Simulation summary

crystal, method, result
film of YB2(10-11) (P6/mmm) on AlF3(01-12) (R-3c), r2SCAN+rVV10, shortest interatomic distance across the interface 2.13 Å; interfacial dipole energy -1.63 eV
film of LaCuOS(102) (P4/nmm) on InP(110) (F-43m), r2SCAN+rVV10, work of separation per unit area 0.841 J/m2; shortest interatomic distance across the interface 2.21 Å; interfacial dipole energy -1.10 eV
CuI(100) (F-43m) with a Sr2TiO4(001) (I4/mmm) overlayer, r2SCAN+rVV10 with HSE06 band edges, hole barrier from Sr2TiO4 into CuI -1.73 eV; electron barrier from CuI into Sr2TiO4 -0.748 eV
NaLuS2(10-14) (R-3m) with a CaGa4O7(110) (C2/c) overlayer, r2SCAN+rVV10 with HSE06 band edges, hole barrier from CaGa4O7 into NaLuS2 -1.83 eV; electron barrier from NaLuS2 into CaGa4O7 -0.597 eV